W4PoTe11O48 [P-1] | r2SCANh | net spin moment: 0.00 μ_B/atom
titanium germanide (Ti₂Ge) [No. 194], interstitial oxygen atom | DFT (r2SCAN) | binding energy for single-O insertion: 2.84 eV | change in cell volume induced by one extra oxygen atom: 11.7 Å^3 | change in total cell magnetisation on addition of one oxygen atom: 1.04 μ_B
Ru-Ir-Sn compound RuIrSn₆ [No. 20] | DFT (r2SCAN) | net spin moment: 0.00 μ_B/atom
Ag2PbAl2Sn3S8 [P21/c] | hybrid DFT (HSE06) | theoretical energy gap: 1.84 eV